When a surface O atom (bonded to Si, and to Mg of the adsorbate; accepting an H bond from O; 0.4 Å below the adsorbate-free surface's top heavy atom) beside the adsorbed product of the step O-H* + MgCp2 → O-Mg(C5H5)* + CpH on α-cristobalite SiO2(101) with 4.9 single silanols per nm² (coverage 0.61 per nm²) is calculated with r²SCAN ΔSCF on r²SCAN+rVV10 geometries (remark: its lab check passed, but had no case like this; the product may have lower forms), the O 1s binding energy (referenced to the vacuum level of the adsorbate-free surface, calibrated to one measured line) is 536.15 eV, the O 1s binding energy shift relative to the substrate peak is -1.82 eV, the initial-state O 1s chemical shift referenced to the substrate signal is -1.49 eV and the final-state component of the O 1s CLS (referenced to the substrate line) is -0.33 eV.
We ran r²SCAN ΔSCF on r²SCAN+rVV10 geometries on a surface O atom (bonded to Hf, and to W of the adsorbate; 0.9 Å below the adsorbate-free surface's top heavy atom) beside intact adsorbed WF6 on amorphous HfO2 surface with OH at an areal density of 6.7 nm⁻² (coverage 0.84 per nm²) (remark: its lab check passed, but had no case like this; one small patch, and a learned potential made the glass; partly dissociated, with a bond stretched by over 18%; a bond of the surface opens) and found that its O 1s binding energy (referenced to the vacuum level of the adsorbate-free surface, calibrated to one measured line) is 535.93 eV, its O 1s binding energy shift relative to the substrate peak is 1.58 eV, its initial-state O 1s chemical shift referenced to the substrate signal is 1.34 eV and its final-state component of the O 1s CLS (referenced to the substrate line) is 0.24 eV.